Calculated properties

r2SCAN+rVV10 run on a free-standing (111) film of 5 cation layers cut from cubic (fluorite, Fm-3m) CeO2, with 3 × (O replaced by 2 F) on each face per 51 Å² cell (remark: not checked against measurements) finished: mean cation–F bond length for 2-coordinate F at the surface = 2.35 Å, mean QTAIM charge of surface F with 2 nearest-neighbour cations = -0.71 e, mean cation–F bond length for 3-coordinate F at the surface = 2.41 Å, mean QTAIM charge of surface F with 3 nearest-neighbour cations = -0.75 e, mean cation–O bond length for 3-coordinate O at the surface = 2.26 Å, mean QTAIM charge of surface O with 3 nearest-neighbour cations = -1.10 e